Calculated properties

Within r²SCAN, Ta4Nb3Au2 [C2/m] is found to have a volume-normalised absorption cross-section of a small spherical particle in water over 400–700 nm of 13 μm²/μm³ and a volume-normalised absorption cross-section of a small spherical particle in water over 700–1350 nm of 3.9 μm²/μm³.
Within r²SCAN, orthorhombic ZrCu<sub>3</sub> [Pmmn] is found to have a volume-normalised absorption cross-section of a small spherical particle in water over 400–700 nm of 16 μm²/μm³ and a volume-normalised absorption cross-section of a small spherical particle in water over 700–1350 nm of 5.6 μm²/μm³.
monoclinic Zr<sub>2</sub>Au<sub>6</sub>Zn [C2/m] was studied in r²SCAN, where its volume-normalised absorption cross-section of a small spherical particle in water over 400–700 nm equals 13 μm²/μm³ and its volume-normalised absorption cross-section of a small spherical particle in water over 700–1350 nm equals 5.9 μm²/μm³.
CaBe2Ge2-type LaNi<sub>2</sub>As<sub>2</sub> was studied in r²SCAN, where its volume-normalised absorption cross-section of a small spherical particle in water over 400–700 nm equals 17 μm²/μm³ and its volume-normalised absorption cross-section of a small spherical particle in water over 700–1350 nm equals 7.7 μm²/μm³.
Sr8Pt2In [C2/m] was studied in r²SCAN, where its volume-normalised absorption cross-section of a small spherical particle in water over 400–700 nm equals 38 μm²/μm³ and its volume-normalised absorption cross-section of a small spherical particle in water over 700–1350 nm equals 7.8 μm²/μm³.
Within r²SCAN, Y2Ag [Pnma] is found to have a volume-normalised absorption cross-section of a small spherical particle in water over 400–700 nm of 22 μm²/μm³ and a volume-normalised absorption cross-section of a small spherical particle in water over 700–1350 nm of 5.9 μm²/μm³.
Ca2AgBi [P4/mmm] was studied in r²SCAN+rVV10, where its volume-normalised absorption cross-section of a small spherical particle in water over 400–700 nm equals 24 μm²/μm³ and its volume-normalised absorption cross-section of a small spherical particle in water over 700–1350 nm equals 6.6 μm²/μm³.
Within r²SCAN, cubic TiCo<sub>2</sub>Cu [Fm-3m] is found to have a volume-normalised absorption cross-section of a small spherical particle in water over 400–700 nm of 11 μm²/μm³ and a volume-normalised absorption cross-section of a small spherical particle in water over 700–1350 nm of 5.2 μm²/μm³.
tetragonal Y<sub>2</sub>PtGa<sub>10</sub> [I4/mmm] was studied in r²SCAN, where its volume-normalised absorption cross-section of a small spherical particle in water over 400–700 nm equals 10 μm²/μm³ and its volume-normalised absorption cross-section of a small spherical particle in water over 700–1350 nm equals 3.6 μm²/μm³.
Within r²SCAN, Zr2Ni5Ir [Pbam] is found to have a volume-normalised absorption cross-section of a small spherical particle in water over 400–700 nm of 7.5 μm²/μm³ and a volume-normalised absorption cross-section of a small spherical particle in water over 700–1350 nm of 2.1 μm²/μm³.
Within r²SCAN, cubic NiPdIn<sub>2</sub> [Fm-3m] is found to have a volume-normalised absorption cross-section of a small spherical particle in water over 400–700 nm of 20 μm²/μm³ and a volume-normalised absorption cross-section of a small spherical particle in water over 700–1350 nm of 10 μm²/μm³.
Within r²SCAN, tetragonal Y<sub>2</sub>Ir<sub>3</sub>CuGe<sub>4</sub> [P-4m2] is found to have a volume-normalised absorption cross-section of a small spherical particle in water over 400–700 nm of 23 μm²/μm³ and a volume-normalised absorption cross-section of a small spherical particle in water over 700–1350 nm of 4.9 μm²/μm³.
hexagonal Ba<sub>3</sub>WN<sub>3</sub> [P6<sub>3</sub>/m] was studied in r²SCAN+rVV10, where its volume-normalised absorption cross-section of a small spherical particle in water over 400–700 nm equals 8.2 μm²/μm³ and its volume-normalised absorption cross-section of a small spherical particle in water over 700–1350 nm equals 5.9 μm²/μm³.
Within r²SCAN, monoclinic Ca<sub>4</sub>Cu<sub>2</sub>Zn<sub>3</sub> [C2/m] is found to have a volume-normalised absorption cross-section of a small spherical particle in water over 400–700 nm of 38 μm²/μm³ and a volume-normalised absorption cross-section of a small spherical particle in water over 700–1350 nm of 3.8 μm²/μm³.
Within r²SCAN+rVV10, rhombohedral Y<sub>8</sub>BiAs<sub>3</sub>Te<sub>4</sub> [R-3m] is found to have a volume-normalised absorption cross-section of a small spherical particle in water over 400–700 nm of 11 μm²/μm³ and a volume-normalised absorption cross-section of a small spherical particle in water over 700–1350 nm of 15 μm²/μm³.
tetragonal HfTiGe<sub>2</sub>Sb<sub>2</sub> [P4mm] was studied in r²SCAN, where its volume-normalised absorption cross-section of a small spherical particle in water over 400–700 nm equals 8.7 μm²/μm³ and its volume-normalised absorption cross-section of a small spherical particle in water over 700–1350 nm equals 4.8 μm²/μm³.
monoclinic Ba<sub>2</sub>Nd<sub>2</sub>Co<sub>4</sub>O<sub>11</sub> [P2/m] was studied in r²SCAN+U, where its volume-normalised absorption cross-section of a small spherical particle in water over 400–700 nm equals 13 μm²/μm³ and its volume-normalised absorption cross-section of a small spherical particle in water over 700–1350 nm equals 7.0 μm²/μm³.
Within r²SCAN, monoclinic Sc<sub>5</sub>AsS<sub>5</sub> [C2/m] is found to have a volume-normalised absorption cross-section of a small spherical particle in water over 400–700 nm of 6.6 μm²/μm³ and a volume-normalised absorption cross-section of a small spherical particle in water over 700–1350 nm of 22 μm²/μm³.
orthorhombic Sr<sub>3</sub>ZnAl<sub>4</sub> [Pmmn] was studied in r²SCAN, where its volume-normalised absorption cross-section of a small spherical particle in water over 400–700 nm equals 16 μm²/μm³ and its volume-normalised absorption cross-section of a small spherical particle in water over 700–1350 nm equals 4.6 μm²/μm³.
Within r²SCAN, tetragonal Zr<sub>2</sub>Ni<sub>2</sub>Ge [P4/mbm] is found to have a volume-normalised absorption cross-section of a small spherical particle in water over 400–700 nm of 11 μm²/μm³ and a volume-normalised absorption cross-section of a small spherical particle in water over 700–1350 nm of 3.8 μm²/μm³.
tetragonal Ti<sub>2</sub>Ni<sub>9</sub>Cu [P4/mmm] was studied in r²SCAN, where its volume-normalised absorption cross-section of a small spherical particle in water over 400–700 nm equals 9.5 μm²/μm³ and its volume-normalised absorption cross-section of a small spherical particle in water over 700–1350 nm equals 2.3 μm²/μm³.
monoclinic Pd<sub>8</sub>PtAl<sub>2</sub> [C2/m] was studied in r²SCAN, where its volume-normalised absorption cross-section of a small spherical particle in water over 400–700 nm equals 16 μm²/μm³ and its volume-normalised absorption cross-section of a small spherical particle in water over 700–1350 nm equals 3.6 μm²/μm³.
Pd2Pt5Bi [Pbam] was studied in r²SCAN, where its volume-normalised absorption cross-section of a small spherical particle in water over 400–700 nm equals 14 μm²/μm³ and its volume-normalised absorption cross-section of a small spherical particle in water over 700–1350 nm equals 3.3 μm²/μm³.
orthorhombic Ta<sub>5</sub>Ru<sub>6</sub>Ge [Immm] was studied in r²SCAN, where its volume-normalised absorption cross-section of a small spherical particle in water over 400–700 nm equals 7.7 μm²/μm³ and its volume-normalised absorption cross-section of a small spherical particle in water over 700–1350 nm equals 3.3 μm²/μm³.
rhombohedral Ca<sub>2</sub>Pd<sub>17</sub> [R-3m] was studied in r²SCAN, where its volume-normalised absorption cross-section of a small spherical particle in water over 400–700 nm equals 18 μm²/μm³ and its volume-normalised absorption cross-section of a small spherical particle in water over 700–1350 nm equals 4.2 μm²/μm³.
tetragonal Sc<sub>5</sub>GeS<sub>4</sub> [I4/m] was studied in r²SCAN, where its volume-normalised absorption cross-section of a small spherical particle in water over 400–700 nm equals 19 μm²/μm³ and its volume-normalised absorption cross-section of a small spherical particle in water over 700–1350 nm equals 20 μm²/μm³.
Within r²SCAN, tetragonal CrNi<sub>6</sub>Zn [P4/mmm] is found to have a volume-normalised absorption cross-section of a small spherical particle in water over 400–700 nm of 11 μm²/μm³ and a volume-normalised absorption cross-section of a small spherical particle in water over 700–1350 nm of 2.6 μm²/μm³.
La3Se2S [I4/mmm] was studied in r²SCAN+rVV10, where its volume-normalised absorption cross-section of a small spherical particle in water over 400–700 nm equals 40 μm²/μm³ and its volume-normalised absorption cross-section of a small spherical particle in water over 700–1350 nm equals 15 μm²/μm³.
hexagonal Mg<sub>5</sub>AgAu<sub>3</sub> [P6<sub>3</sub>/mcm] was studied in r²SCAN, where its volume-normalised absorption cross-section of a small spherical particle in water over 400–700 nm equals 15 μm²/μm³ and its volume-normalised absorption cross-section of a small spherical particle in water over 700–1350 nm equals 1.7 μm²/μm³.
Within r²SCAN+U, rhombohedral PrNiO<sub>3</sub> [R-3c] is found to have a volume-normalised absorption cross-section of a small spherical particle in water over 400–700 nm of 16 μm²/μm³ and a volume-normalised absorption cross-section of a small spherical particle in water over 700–1350 nm of 16 μm²/μm³.
tetragonal BaCu<sub>5</sub>AuP<sub>2</sub> [P4/mmm] was studied in r²SCAN, where its volume-normalised absorption cross-section of a small spherical particle in water over 400–700 nm equals 19 μm²/μm³ and its volume-normalised absorption cross-section of a small spherical particle in water over 700–1350 nm equals 7.6 μm²/μm³.
Within r²SCAN, C49-titanium disilicide is found to have a volume-normalised absorption cross-section of a small spherical particle in water over 400–700 nm of 9.5 μm²/μm³ and a volume-normalised absorption cross-section of a small spherical particle in water over 700–1350 nm of 3.6 μm²/μm³.